Computed values

crystal; space group; theory; magnetic moment per atom [Bohr magnetons per atom]
NaSrSb; P-62m; r2SCAN; 0.00